Calculated properties

r²SCAN+rVV10 gives the W/o-Hf0.5Zr0.5O2/W stack in short circuit ((001)-oriented Pca2_1 film, (111)-oriented metal) (8 cation planes thick, ordered alloy, bcc W strained to fit the film, abrupt single-domain model, polarization counted from cubic fluorite, planes counted from the interface that the polarization points away from) (remark: not checked against measurements; the electrode is strained by up to 6.7%) a density of states at the Fermi level in cation plane 1 of 0.063 per eV per cation, a density of states at the Fermi level in cation plane 2 of 0.0028 per eV per cation, a density of states at the Fermi level in cation plane 3 of 0.00020 per eV per cation, a density of states at the Fermi level in cation plane 4 of 2e-05 per eV per cation, a density of states at the Fermi level in cation plane 5 of 5.6e-05 per eV per cation and a density of states at the Fermi level in cation plane 6 of 0.00088 per eV per cation.